Relaxed structures from a DFT study of randomly placed Cu atoms on Al sites in Cu2Al3 (P-3m1); 6.0 per 100 lattice sites, or 10% of the Al sites

They can include metastable forms, forms that only their symmetry keeps from distorting, and reference structures, such as a clean host or a free molecule. Many lattices were held, and may come from another functional. Learned potentials proposed many of the starting structures, and made any amorphous part.

A periodic cell (108 Al and 92 Cu atoms), relaxed in PBEsol with the lattice free:
200
Lattice="-6.1346 10.6618 4.9686 12.2252 7.0739 0.0186 -2.0377 3.4982 -14.7767" pbc="T T T"
Cu 0 4.667 -14.03
Cu 6.112 8.235 -14.012
Al 2.177 5.772 -12.974
Al -2.073 5.855 -13.005
Al 0.024 9.421 -13.005
Al 4.068 9.428 -13.007
Al 8.131 9.418 -12.998
Cu 6.09 12.943 -13.001
Al -0.003 4.72 -11.592
Al 2.099 8.194 -11.554
Al 6.044 8.174 -11.568
Al -2.047 8.305 -11.553
Al 4.167 11.809 -11.617
Al 7.995 11.825 -11.614
Al 6.066 15.178 -11.614
Al -0.065 11.806 -11.528
Cu -2.07 5.883 -10.59
Cu 2.016 5.885 -10.56
Cu -4.125 9.391 -10.582
Cu 0.028 9.423 -10.576
Cu 4.069 9.422 -10.568
Cu 8.118 9.436 -10.57
Cu 2.042 12.904 -10.559
Cu -6.138 12.986 -10.57
Cu 4.065 16.501 -10.578
Cu 6.086 12.936 -10.491
Cu -2.053 12.951 -10.541
Cu 0.009 16.525 -10.532
Al -6.116 10.623 -9.859
Cu -2.055 10.571 -9.855
Al -2.041 3.523 -9.841
Al -0.016 7.052 -9.836
Cu 4.075 7.055 -9.845
Al -4.081 14.149 -9.849
Cu 0.003 14.143 -9.819
Al 8.124 14.132 -9.806
Al 4.038 14.172 -9.824
Al 2.022 17.693 -9.758
Al 2.07 10.571 -9.692
Al 6.037 10.557 -9.673
Cu 0.036 4.664 -9.099
Cu -2.056 8.207 -9.08
Cu 2.013 8.216 -9.118
Cu 6.129 8.206 -9.116
Cu -4.062 11.814 -9.074
Cu -0.022 11.773 -9.078
Cu 8.122 11.761 -9.084
Cu 4.042 11.857 -9.115
Cu -2.063 15.329 -9.134
Cu 6.106 15.35 -9.075
Cu 2.013 15.365 -9.054
Cu 4.068 18.913 -9.054
Al -2.046 5.87 -8.097
Al 2.106 5.921 -8.113
Al -0.061 9.429 -8.117
Al 8.134 9.386 -8.078
Al -4.014 9.469 -8.109
Cu 4.056 9.451 -8.087
Al -6.102 12.987 -8.066
Al 1.934 13.027 -8.091
Al -1.962 13.096 -8.059
Al 4.066 16.526 -8.073
Al 6.057 12.986 -8.042
Al -0.138 16.379 -8.029
Al 0.009 4.735 -6.668
Al 4.096 4.686 -6.667
Al 2.122 8.34 -6.712
Al 5.955 8.322 -6.706
Al 10.196 8.272 -6.67
Al 3.988 11.648 -6.707
Al -4.034 11.793 -6.659
Al -2.034 8.244 -6.635
Al -0.018 11.733 -6.634
Al 8.121 11.789 -6.638
Cu -2.053 15.292 -6.619
Al 2.021 15.371 -6.615
Al 6.14 15.356 -6.627
Al 4.052 18.908 -6.61
Cu 2.024 5.903 -5.663
Cu 6.118 5.901 -5.682
Cu 0.004 9.398 -5.667
Cu -0.046 2.399 -5.624
Cu -2.047 5.905 -5.647
Cu -4.05 9.441 -5.624
Cu 4.032 9.437 -5.556
Cu 8.113 9.437 -5.637
Cu -2.036 12.883 -5.593
Cu -6.119 13.004 -5.611
Cu 2 12.959 -5.618
Cu 6.081 12.972 -5.618
Cu 4.078 16.533 -5.633
Cu -0.003 16.551 -5.603
Al 2.046 3.476 -5.029
Al 8.15 7.076 -4.98
Al -4.021 14.196 -5.041
Al -0.074 14.21 -5.008
Al 4.088 7.058 -4.892
Al -6.108 10.626 -4.905
Al 6.088 10.611 -4.872
Al 10.159 10.628 -4.877
Al 4.039 14.16 -4.928
Al 2.034 17.713 -4.872
Al -0.009 7.117 -4.785
Al 8.1 14.149 -4.817
Al -1.972 10.571 -4.696
Al 1.943 10.588 -4.738
Cu 0.003 4.705 -4.17
Cu 4.072 4.679 -4.171
Cu -2.111 8.23 -4.153
Cu 2.08 8.22 -4.2
Cu 10.211 8.24 -4.229
Cu 6.127 8.259 -4.177
Cu -4.065 11.81 -4.211
Cu 4.024 11.796 -4.233
Cu 8.116 11.783 -4.133
Cu -0.014 11.918 -4.148
Cu 2.003 15.333 -4.12
Cu 6.072 15.335 -4.109
Cu -2.06 15.356 -4.139
Cu 4.089 18.902 -4.114
Al 2.049 5.871 -3.169
Al 6.136 5.89 -3.177
Cu -0.007 9.45 -3.17
Al -0.055 16.559 -3.15
Al -0.087 2.263 -3.126
Al -2.073 5.925 -3.136
Al 8.268 9.353 -3.102
Al -4.149 9.562 -3.084
Al 4.061 9.558 -3.085
Al -5.974 12.95 -3.082
Al 2.093 12.927 -3.077
Al 5.938 12.903 -3.087
Al -2.17 12.988 -3.086
Al 4.056 16.535 -3.121
Al 1.916 8.297 -1.78
Al -0.008 4.703 -1.731
Al 4.084 4.675 -1.736
Al 6.105 8.276 -1.745
Cu 10.185 8.252 -1.724
Al -1.952 8.438 -1.735
Al -0.107 11.675 -1.731
Cu -4.09 11.826 -1.7
Cu 4.031 11.782 -1.708
Al 8.096 11.792 -1.714
Al 2.061 15.319 -1.673
Al 6.059 15.282 -1.662
Cu 0.022 2.412 -0.699
Cu -2.048 5.894 -0.716
Cu 2.021 5.893 -0.738
Cu 6.133 5.903 -0.731
Cu -4.053 9.426 -0.685
Cu 0.025 9.444 -0.654
Cu 4.064 9.382 -0.69
Cu 8.083 9.467 -0.694
Cu -2.015 13.001 -0.67
Cu 1.996 13.013 -0.675
Cu 6.1 12.97 -0.674
Cu 4.076 16.561 -0.671
Al 12.189 7.112 -0.144
Al -6.054 10.68 -0.142
Al 2.084 10.665 -0.117
Al -0.012 7.08 0.038
Al 4.053 7.056 -0.013
Al 8.186 7.146 -0.003
Cu -2.036 10.646 0.049
Al 10.126 10.556 0.035
Al 0 14.191 0.047
Cu 4.065 14.175 0.013
Al 8.125 14.179 0.027
Al 2.056 3.537 0.084
Al 6.076 10.621 0.075
Cu 6.079 8.24 0.725
Cu 8.117 11.839 0.746
Cu -0.025 4.71 0.773
Cu 4.092 4.7 0.778
Cu 10.222 8.238 0.75
Cu -2.054 8.256 0.763
Cu 2.022 8.285 0.759
Cu -4.096 11.841 0.781
Cu 0.045 11.829 0.765
Cu 4.069 11.807 0.78
Cu 2.05 15.405 0.803
Cu 6.087 15.423 0.795
Al -2.088 5.904 1.763
Al 4.05 9.43 1.78
Al -4.026 9.51 1.758
Al -0.061 9.498 1.765
Al -2.016 12.906 1.772
Al 2.109 13.047 1.762
Al 6.017 13.041 1.759
Al 4.074 16.668 1.828
Al -1.986 8.236 3.234
Al 0.107 11.796 3.223
Al 4.007 11.758 3.242
Al -4.089 11.876 3.218
Al 2.049 15.371 3.238
Al 6.098 15.371 3.221
Cu -2.04 13.015 4.237
Cu 4.046 16.521 4.27
Al 0.002 14.196 4.965

A periodic cell (108 Al and 92 Cu atoms), relaxed in PBEsol with the lattice free:
200
Lattice="4.1065 -7.0817 9.8671 -12.2344 -7.0476 -0.0108 6.1405 -10.6267 -9.8621" pbc="T T T"
Al -0.001 -14.142 -9.478
Cu -4.115 -16.526 -9.182
Cu 2.116 -13.013 -9.175
Al -6.045 -15.288 -8.165
Cu -2.004 -15.35 -8.096
Cu 0.017 -11.809 -8.115
Al 4.073 -11.847 -8.126
Al -3.963 -16.434 -6.764
Al -1.879 -13.067 -6.803
Al -0.018 -16.378 -6.746
Al 6.074 -13.003 -6.662
Al 1.954 -12.945 -6.738
Al 4.108 -9.451 -6.711
Cu -4.111 -18.788 -5.663
Cu -6.106 -15.307 -5.722
Cu -4.043 -11.81 -5.703
Cu 4.065 -11.789 -5.691
Cu 2.034 -8.282 -5.699
Cu -2.01 -15.33 -5.628
Cu 2.054 -15.256 -5.641
Cu -0.001 -11.82 -5.634
Al -1.984 -17.749 -5.117
Cu 4.143 -14.153 -4.957
Al -4.066 -14.146 -4.987
Al -2.037 -10.626 -4.972
Al 0.034 -14.163 -4.861
Cu -6.113 -10.605 -4.933
Al 2.051 -10.633 -4.93
Al 6.117 -10.622 -4.938
Al 0.011 -7.07 -4.921
Al 4.08 -7.085 -4.947
Cu 4.13 -16.54 -4.259
Cu -1.954 -20.045 -4.175
Cu -4.035 -16.522 -4.221
Cu 0.055 -16.53 -4.226
Cu -6.113 -12.982 -4.191
Cu -2.039 -12.972 -4.22
Cu 2.075 -12.99 -4.21
Cu 6.211 -13.005 -4.189
Cu 4.088 -9.452 -4.187
Cu -4.056 -9.431 -4.18
Cu 0.015 -9.428 -4.2
Cu 2.04 -5.868 -4.172
Al -3.971 -18.899 -3.193
Al 0.086 -18.838 -3.179
Al -2.006 -15.358 -3.194
Al 2.272 -15.382 -3.175
Al 5.98 -15.395 -3.164
Al -6.097 -15.316 -3.211
Al 4.128 -11.902 -3.226
Al -4.135 -11.765 -3.228
Al 0.017 -11.797 -3.189
Al -8.097 -11.707 -3.214
Al -6.089 -8.27 -3.182
Al -2.034 -8.271 -3.19
Al 2.064 -8.238 -3.193
Al 0.001 -4.561 -3.112
Al 2.1 -20.212 -1.806
Al -4.065 -16.517 -1.758
Al 0.067 -16.494 -1.771
Al 8.171 -16.514 -1.787
Al -6.15 -12.956 -1.753
Al -2.059 -12.952 -1.769
Al 2.039 -12.986 -1.763
Al 6.204 -13.001 -1.755
Al 4.098 -9.478 -1.753
Al -2.038 -5.926 -1.762
Al 2.066 -5.868 -1.751
Al -1.892 -20.084 -1.722
Cu 4.106 -16.545 -1.749
Al -8.163 -9.364 -1.747
Al -4.088 -9.442 -1.732
Al 0.027 -9.436 -1.748
Cu -1.995 -22.436 -0.763
Cu -4.018 -18.857 -0.756
Cu -6.131 -15.314 -0.752
Cu -2.015 -15.327 -0.767
Cu -4.106 -11.78 -0.76
Cu 0.004 -11.789 -0.755
Cu 4.112 -11.825 -0.771
Cu -8.162 -11.749 -0.765
Cu 4.07 -19.023 -0.696
Cu 0.086 -18.846 -0.744
Cu 2.028 -15.327 -0.738
Cu 6.198 -15.347 -0.727
Cu -2.022 -8.28 -0.736
Cu 2.092 -8.251 -0.747
Cu -10.125 -8.19 -0.697
Cu -6.119 -8.237 -0.715
Cu -4.126 -4.711 -0.674
Cu 0.015 -4.738 -0.682
Al -2.04 -3.464 -0.355
Al 6.033 -17.762 -0.196
Al 4.113 -14.215 -0.174
Al 2.175 -17.704 -0.064
Al -4.026 -21.226 0.002
Cu 0.015 -21.228 -0.003
Al -1.975 -17.688 -0.006
Al -4.042 -14.16 -0.04
Al 0.028 -14.155 0.003
Al -2.042 -10.618 0.037
Al 2.067 -10.62 0.005
Al 6.149 -10.63 0.007
Al -4.06 -7.079 -0.03
Al 0.013 -7.099 -0.021
Al 2.04 -3.53 0.066
Al -8.141 -14.05 0.165
Al -6.167 -10.62 0.175
Al -8.146 -6.973 0.157
Cu 2.031 -20.038 0.645
Cu 8.178 -16.56 0.711
Cu 4.135 -16.489 0.717
Cu -6.029 -12.99 0.718
Cu 6.124 -12.996 0.747
Cu -8.166 -9.368 0.696
Cu -6.036 -5.919 0.707
Cu -2.014 -5.863 0.663
Cu 1.996 -5.9 0.722
Cu -2.026 -20.026 0.755
Cu -4.028 -16.51 0.764
Cu 0.074 -16.534 0.75
Cu -2.001 -12.983 0.754
Cu 2.092 -12.987 0.751
Cu -4.08 -9.424 0.758
Cu 0.001 -9.446 0.758
Cu 4.109 -9.41 0.759
Cu -0.02 -2.397 0.756
Al 0.089 -18.972 1.719
Al -4.057 -18.864 1.739
Al 2.101 -15.366 1.746
Al 6.131 -15.367 1.736
Al -1.988 -15.329 1.749
Al 4.106 -11.794 1.746
Cu -8.133 -11.736 1.734
Al -6.032 -15.314 1.77
Al -4.046 -11.811 1.755
Al 0.03 -11.815 1.758
Al -10.143 -8.296 1.798
Al -6.204 -8.273 1.819
Al 2.013 -8.236 1.765
Al -2.042 -8.098 1.813
Al -3.881 -4.752 1.812
Al -0.108 -4.783 1.823
Al 4.122 -16.677 3.125
Al -6.205 -12.877 3.133
Al 2.19 -5.787 3.127
Al -2.003 -19.965 3.204
Al -0.017 -16.582 3.204
Al -3.987 -16.519 3.228
Al -2.037 -12.968 3.211
Al 2.073 -13 3.198
Al 6.138 -12.999 3.192
Al -4.05 -9.453 3.181
Al -0.028 -9.471 3.18
Cu -8.152 -9.397 3.183
Al 4.108 -9.409 3.186
Cu -2.006 -5.884 3.17
Cu -4.072 -18.862 4.179
Cu 2.093 -15.357 4.17
Cu -6.065 -15.269 4.215
Cu -2.015 -15.307 4.201
Cu -8.089 -11.753 4.232
Cu -4.065 -11.792 4.183
Cu 0.002 -11.802 4.221
Cu 4.105 -11.793 4.206
Cu -6.032 -8.215 4.22
Cu 2.05 -8.23 4.207
Cu 0.088 -4.667 4.239
Cu -2.02 -8.339 4.254
Al -3.992 -6.987 4.706
Al -0.027 -7.024 4.712
Al -10.101 -10.532 4.765
Al -6.085 -17.641 4.935
Al 0.063 -14.168 4.94
Al 2.048 -10.608 4.901
Al -6.052 -10.586 4.984
Al 4.072 -7.064 4.967
Al -4.045 -14.07 5.13
Al -2.081 -10.632 5.19
Cu -6.134 -12.966 5.646
Cu 0.015 -9.386 5.616
Cu 4.078 -9.422 5.643
Cu -4.046 -9.305 5.642
Cu 2.001 -5.889 5.64
Cu -4.061 -16.452 5.687
Cu -1.918 -12.994 5.679
Cu 2.085 -12.945 5.7
Al -8.161 -11.794 6.672
Cu -4.034 -11.773 6.669
Al -6.225 -15.326 6.756
Al 0.06 -11.645 6.765
Al 2.038 -8.381 6.765
Al -1.909 -8.126 6.786
Al -2.127 -12.858 8.082
Al -5.939 -12.802 8.081
Cu 0.024 -9.404 8.086
Cu 4.096 -9.398 8.139
Cu -4.024 -11.749 9.207
Cu 2.028 -8.167 9.172
Al 4.121 -7.147 9.728

A periodic cell (108 Al and 92 Cu atoms), relaxed in PBEsol with the lattice free:
200
Lattice="4.0926 -7.0725 9.8229 10.2288 -3.5541 -9.8347 10.2248 10.6255 4.9263" pbc="T T T"
Al 10.225 -3.553 -9.829
Al 8.335 -2.277 -6.664
Al 12.057 -2.341 -6.698
Al 14.193 1.259 -6.695
Cu 16.343 2.379 -5.651
Cu 12.295 -4.736 -5.643
Cu 10.215 -1.151 -5.573
Cu 14.317 -1.176 -5.633
Al 12.282 -7.09 -4.881
Cu 10.232 -3.558 -4.929
Al 12.264 -0.007 -4.894
Cu 8.141 -0.035 -4.848
Al 14.305 3.588 -4.726
Cu 12.289 -2.362 -4.258
Cu 8.19 -2.385 -4.193
Cu 10.217 1.173 -4.216
Cu 14.325 1.177 -4.17
Cu 16.421 4.691 -4.22
Al 8.266 -4.697 -3.2
Al 10.296 -1.327 -3.151
Al 6.2 -1.141 -3.224
Al 12.229 2.338 -3.154
Al 16.41 2.383 -3.17
Al 18.389 5.891 -3.153
Al 12.228 -4.563 -3.143
Al 14.195 -1.253 -3.11
Al 14.291 -5.965 -1.771
Al 10.295 -5.95 -1.752
Cu 12.271 -2.359 -1.758
Al 4.099 -2.287 -1.782
Al 8.144 -2.343 -1.759
Al 10.183 1.13 -1.771
Al 12.382 4.764 -1.802
Al 16.247 4.792 -1.793
Al 16.373 -2.295 -1.721
Al 18.37 1.142 -1.719
Al 6.114 1.171 -1.745
Al 14.409 1.158 -1.728
Al 20.45 4.803 -1.699
Cu 14.356 -8.272 -0.752
Cu 6.128 -1.168 -0.78
Cu 12.281 2.354 -0.75
Cu 12.3 -4.809 -0.701
Cu 8.182 -4.718 -0.746
Cu 16.353 -4.746 -0.739
Cu 18.436 -1.22 -0.717
Cu 2.091 -1.125 -0.716
Cu 10.152 -1.147 -0.703
Cu 14.376 -1.147 -0.69
Cu 8.177 2.315 -0.748
Cu 16.373 2.421 -0.738
Cu 20.468 2.357 -0.71
Cu 14.305 5.88 -0.68
Cu 18.385 5.927 -0.742
Al 10.313 -3.531 -0.213
Al 12.274 -0.061 -0.194
Al 14.319 -3.507 -0.108
Al 20.468 -0.017 0.032
Cu 16.41 0.059 -0.043
Al 10.23 3.522 -0.013
Al 18.421 3.573 -0.034
Al 16.368 7.081 0.014
Al 6.152 -3.474 0.138
Al 14.323 3.509 0.061
Al 12.344 -7.135 0.223
Al 18.322 -3.553 0.212
Al 8.126 -0.06 0.217
Al 4.155 -0.021 0.153
Al 16.293 -7.05 0.331
Cu 10.248 -5.899 0.725
Cu 14.277 -5.802 0.683
Cu 4.03 -2.405 0.692
Cu 8.291 -2.434 0.708
Cu 12.296 -2.355 0.681
Cu 16.319 -2.281 0.713
Cu 10.233 1.14 0.728
Cu 14.303 1.138 0.74
Cu 2.084 1.159 0.725
Cu 6.148 1.242 0.728
Cu 18.448 1.219 0.688
Cu 12.257 4.717 0.737
Cu 16.369 4.704 0.733
Cu 14.3 8.274 0.726
Cu 8.207 4.734 0.763
Cu 20.48 4.703 0.763
Cu 14.298 -8.248 1.728
Cu 16.353 -4.711 1.743
Cu 6.142 -1.196 1.712
Al 12.273 2.301 1.732
Al 8.176 2.381 1.743
Al 8.244 -4.758 1.752
Al 12.309 -4.556 1.797
Al 10.377 -1.303 1.793
Al 2.049 -1.202 1.759
Al 14.242 -1.244 1.787
Al 18.293 -0.985 1.767
Al 16.472 2.228 1.757
Al 20.358 2.296 1.805
Al 4.105 2.357 1.794
Al 14.31 5.919 1.761
Al 10.231 6.047 1.807
Al 14.378 -6.023 3.084
Al 16.419 -2.494 3.101
Al 4.193 -2.297 3.114
Al 8.065 -2.281 3.098
Al 20.404 -2.309 3.132
Al 6.133 1.046 3.131
Al 10.328 -5.974 3.171
Cu 12.294 -2.353 3.188
Al 10.186 1.153 3.155
Al 14.352 1.171 3.159
Cu 18.414 1.192 3.181
Al 22.495 1.203 3.182
Al 8.187 4.71 3.186
Al 12.257 4.675 3.169
Al 16.367 4.725 3.156
Cu 10.215 8.266 3.207
Cu 10.22 -8.295 4.151
Cu 12.297 -4.81 4.182
Cu 4.098 -4.685 4.161
Cu 8.199 -4.703 4.166
Cu 16.356 -4.721 4.232
Cu 6.135 -1.181 4.226
Cu 14.408 -1.151 4.201
Cu 18.393 -1.239 4.167
Cu 10.156 -1.146 4.19
Cu 22.445 -1.126 4.196
Cu 12.268 2.324 4.166
Cu 8.156 2.353 4.164
Cu 16.321 2.385 4.19
Cu 20.523 2.378 4.227
Cu 10.223 5.822 4.215
Cu 14.321 5.934 4.18
Al 10.294 -3.509 4.672
Al 14.256 -3.533 4.691
Al 12.203 7.122 4.74
Al 12.287 -0.084 4.755
Al 18.422 3.508 4.761
Al 8.238 7.127 4.751
Al 8.19 -7.08 4.879
Al 6.142 -3.549 4.931
Al 4.08 0.015 4.879
Al 16.454 0.006 4.899
Al 20.346 -0.005 4.912
Al 6.126 3.56 4.893
Al 14.303 3.554 4.928
Al 8.164 0.012 4.971
Al 10.226 3.503 4.952
Cu 10.2 -5.843 5.637
Cu 8.207 -2.37 5.625
Cu 16.283 -2.374 5.596
Cu 4.085 -2.35 5.635
Cu 22.446 1.116 5.647
Cu 18.398 1.24 5.641
Cu 6.155 -5.912 5.658
Cu 12.273 -2.383 5.673
Cu 10.258 1.147 5.661
Cu 6.119 1.21 5.662
Cu 14.319 1.166 5.653
Cu 8.197 4.744 5.678
Cu 12.259 4.747 5.676
Cu 16.381 4.737 5.659
Cu 10.223 8.276 5.694
Al 4.1 -4.797 6.635
Al 12.269 -4.773 6.619
Cu 18.404 -1.181 6.639
Al 8.189 -4.704 6.657
Al 10.242 -1.212 6.661
Al 14.31 -1.185 6.667
Al 6.101 -1.147 6.684
Al 12.27 2.347 6.662
Al 20.428 2.318 6.677
Al 8.19 2.363 6.665
Al 16.403 2.377 6.665
Al 10.234 5.948 6.703
Al 14.287 5.922 6.664
Al 18.402 1.041 8.037
Al 6.167 -5.882 8.088
Al 12.278 -2.39 8.086
Al 8.139 -2.338 8.082
Al 10.216 1.173 8.095
Al 14.334 1.241 8.094
Al 12.319 4.697 8.131
Al 16.318 4.713 8.112
Cu 8.148 -4.692 9.119
Cu 10.192 -1.16 9.093
Cu 14.323 -1.189 9.101
Cu 12.271 2.364 9.106
Cu 16.383 2.365 9.105
Al 10.243 -3.521 9.79
Al 12.265 0.007 9.811
Al 16.353 0.013 9.825
Cu 14.322 3.562 9.838
Cu 8.221 -2.387 10.545
Cu 14.306 1.176 10.518
Cu 10.209 1.184 10.568
Cu 12.259 4.72 10.595
Al 10.235 -1.178 11.586
Al 12.428 2.348 11.61
Al 16.18 2.356 11.606
